DFT results

trigonal RhTeBr in P3m1, substitutional Mn on the Rh site, substitution level 1/9 by rVV10 → total magnetic moment per cell 3.926 μB, largest local spin magnetic moment μ_spin 3.861 μB
HfZrPtSe6 in Cm, sheet, 1 layer by HSE12+SOC → calculated bandgap energy 1.42 eV